Simulation summary

When InGaAl2O6 in R3 (-3.6% biaxial strain in the (0001) plane) is calculated with GW (G0W0 from PBE), the calculated band gap is 5.4 eV.
When tetragonal WS3 in No. 130 is calculated with PBE0@PBE, the calculated band gap is 2.0 eV.
When monoclinic NaSbBr2Cl2 in No. 6 (ε_biax = +3% in the (100) plane) is calculated with PBE0@PBE, the calculated band gap is 3.1 eV.
When trigonal Nb4SSe7 in No. 156 (ε_biax = -1% in the (0001) plane) is calculated with PBE+D3(BJ), the calculated band gap is 0.0 eV.